Simulation summary

According to r²SCAN, monoclinic Zn2Cd2Mg2Te5S (C2, no. 5) has a lowest optical phonon at the zone centre (negative if imaginary) of 38.13 cm⁻¹, a mean electronic relative permittivity of 6.466 and a long-wavelength refractive index (mean over directions) of 2.543.

At the rigid-ion Morse (force field) level, scheelite ZrGeO4 (biaxial ε_∥ = +0.8%, (100) plane) shows a lowest optical phonon at the zone centre (negative if imaginary) of 160.7 cm⁻¹.